According to r2SCAN+rVV10, Ga$_2$AlSbTe$_6$ (space group P1, No. 1) has a mean atomic volume of 32 Å3/atom. At the r2SCAN+rVV10 level, CdOI2 (space group P3) shows a computed lowest direct bandgap of 3.06 eV. At the r2SCAN+U+rVV10 level, Cu$_3$FeRh$_4$O$_9$ (copper iron rhodium oxide) (space group P$\bar{6}$m2, No. 187) shows an energy gain ΔE of the spin-spiral (SS) state vs. the lowest collinear state of 17.6 meV per magnetic atom, a twist rate of the spin spiral of 770 ° per nm, a spin-spiral period of 5 angstrom and a deviation from collinearity of the nearest mutually rotated spins in the spin spiral of 60 degrees. At the r2SCAN+rVV10 level, the (0001) facet of CaSn$_2$As$_2$ (calcium tin arsenide) (space group R$\bar{3}$m, No. 166) shows an E$_{surf}$ of 0.3 J m-2. At the r²SCAN level, Y$_4$MgFe intermetallic (space group F$\bar{4}$3m, No. 216) shows a computed band gap of 0.0 eV. At the HSE level, LiReO4 (space group P42/mnm) shows a computed lowest direct bandgap of 5.94 eV. At the r²SCAN level, La3Re3O11 (space group Pn-3) shows a net spin moment of 0.0 Bohr magnetons per atom. At the r²SCAN level, Ti$_3$Mn intermetallic (space group Fm$\bar{3}$m, No. 225) shows a bulk modulus B of 90 GPa.